Calculated properties

Calculations on the aqueous cleavage of the Si-N bond of Si(SiH3)3-NHSiH3 (a cluster model of silicon-rich nitride) by water (3 further explicit waters, in pure water, associative path) with PBE0-D3(BJ)/SMD//B3LYP-D4 (remark: this method missed its lab check; ωB97M-V's Si-N barriers are far below those from measured etch rates) yield a maximum Gibbs energy rise from the reactants or any minimum to a later transition state at 25 °C of 95.0 kJ mol⁻¹ and a log10 k (Eyring, per bond, k in s⁻¹, 25 °C, pure water) of -3.9.
Calculations on the aqueous cleavage of the Al-N bond of Al(NH2)2(NH3)-NHAl(NH2)2(NH3) (a cluster model of AlN) by HF with H3O⁺ (3 further explicit waters, etchant at 1 mol/L, its parts already together, a path on which the metal first binds the new group) with ωB97M-V/C-PCM//B3LYP-D4 (remark: this method missed its lab check; the metal has fewer neighbors than in many solids, so may react far more easily than its film; the metal may hold too few waters; ωB97M-V's barriers on metals are below measured ones; forms with a further bridge, which can be much lower, were left out) yield a maximum Gibbs energy rise from the reactants or any minimum to a later transition state at 25 °C of 74.1 kJ mol⁻¹ and a base-10 logarithm of the per-bond Eyring rate in s⁻¹ at 25 °C and a pre-associated etchant concentration of 1 mol L⁻¹ of -0.2.
With r²SCAN-D4/SMD//B3LYP-D4, we obtain for bond-breaking attack by aqueous HF2⁻, with NH4⁺ present, on the Si–O bond of the low-k SiOCH model cluster Si(OSiH3)(CH3)2–OSiH3 (with 3 extra waters treated explicitly, 1 mol L⁻¹ preassembled etchant, via an associative path other than the lowest path identified) (remark: this method missed its lab check) a maximum Gibbs energy rise from the reactants or any minimum to a later transition state at 25 °C of 82.5 kJ mol⁻¹.
With ωB97M-V/SMD//B3LYP-D4, we obtain for the aqueous cleavage of the Si-N bond of Si(NH2)2(OH)-NHSiH3 (a cluster model of silicon nitride) by HF (6 further explicit waters, etchant at 1 mol/L, associative path) (remark: this method missed its lab check; probably overstates the barrier, as another protonated group would leave first; ωB97M-V's Si-N barriers are far below those from measured etch rates) a maximum Gibbs energy rise from the reactants or any minimum to a later transition state at 25 °C of 35.9 kJ mol⁻¹ and a decadic logarithm of the Eyring–Polanyi rate per bond in s⁻¹ at 25 °C with etchant at 1 mol dm⁻³ of 6.5.
With PBE0-D3(BJ)/SMD//B3LYP-D4, we obtain for the aqueous cleavage of the Si-O bond of Si(OH)F2-OH by HF2⁻ with NH4⁺ (reactants plus 3 explicit H2O, preformed etchant complex conc. 1 M, associative mechanism) (remark: this method missed its lab check) a maximum Gibbs energy rise from the reactants or any minimum to a later transition state at 25 °C of 37.0 kJ mol⁻¹ and a base-10 logarithm of the per-bond Eyring rate in s⁻¹ at 25 °C and a pre-associated etchant concentration of 1 mol L⁻¹ of 6.3.
Calculations on the aqueous cleavage of the Si-O bond of Si(OH)3-OH by water (helped by H2PO4⁻) (plus 3 explicit H2O, etchant conc. 1 M, proceeding associatively) with ωB97M-V/C-PCM//B3LYP-D4 (remark: this method missed its lab check) yield a maximum Gibbs energy rise from the reactants or any minimum to a later transition state at 25 °C of 59.6 kJ mol⁻¹ and a decadic logarithm of the Eyring–Polanyi rate per bond in s⁻¹ at 25 °C with etchant at 1 mol dm⁻³ of 2.4.
Calculations on the aqueous cleavage of the Si-O bond of SiF3-OSiH3 (a cluster model of SiO2) by acid hydrolysis with H3O⁺ (1 further explicit water, etchant at 1 mol/L, associative path) with PBE0-D3(BJ)/SMD//B3LYP-D4 (remark: this method missed its lab check; with so few waters the barrier may be far off) yield a maximum Gibbs energy rise from the reactants or any minimum to a later transition state at 25 °C of 109.6 kJ mol⁻¹ and a decadic logarithm of the Eyring–Polanyi rate per bond in s⁻¹ at 25 °C with etchant at 1 mol dm⁻³ of -6.4.
With PBE0-D3(BJ)/SMD//B3LYP-D4, we obtain for the aqueous cleavage of the Si-Si bond of SiF2-Si on an edge of a ten-atom cage cut from silicon and capped with H, as on a (100) face (a cluster model of silicon) by acid hydrolysis with H3O⁺ (plus 3 explicit H2O, etchant conc. 1 M, proceeding associatively) (remark: this method missed its lab check; rough, as its top isn't a saddle; probably too high, as the hydronium must stay beside the bond) a maximum Gibbs energy rise from the reactants or any minimum to a later transition state at 25 °C of 136.7 kJ mol⁻¹ and a decadic logarithm of the Eyring–Polanyi rate per bond in s⁻¹ at 25 °C with etchant at 1 mol dm⁻³ of -11.1.